DFT results

trigonal SnPdTi6 [P3, #143] by HSE06 (remark: doubtful: it includes the strain energy of another functional's geometry) => E − E(Pm-3 ordering) -16.58 meV atom⁻¹
trigonal NiV6P [P3, #143] by r2SCAN+rVV10 (remark: doubtful: it includes the strain energy of another functional's geometry) => E − E(Pm-3 ordering) -17.19 meV atom⁻¹
Nb6PdGa [P3] by SCAN+rVV10 (remark: doubtful: it includes the strain energy of another functional's geometry) => E − E(Pm-3 ordering) -26.55 meV atom⁻¹
trigonal ordered V3Te0.5Se0.5 [P-3, #147] by MS0 (remark: doubtful: it includes the strain energy of another functional's geometry) => E − E(Pm-3 ordering) -13.66 meV atom⁻¹